Simulation summary

r²SCAN run on Be2SSe (I-42d, No. 122), As_{S} center, 1 of 8 replaced finished: substitution energy = 3.15 eV
SevenNet-l3i5 (machine-learned potential) run on rock-salt TiC, Lu_{Ti} center, 1 of 16 replaced finished: substitution energy = 2.08 eV
HSE06 run on BaCa2Mg9 (C2/m, No. 12), Cu_{Mg} center (site 2 of 3), 1 of 27 replaced (remark: doubtful: it includes the strain energy of another functional's geometry) finished: substitution energy = 0.29 eV
HSE06 run on Cu7Sn (Fm-3m, No. 225), Sb_{Sn} center, 1 of 4 replaced (remark: doubtful: it includes the strain energy of another functional's geometry) finished: substitution energy = 0.11 eV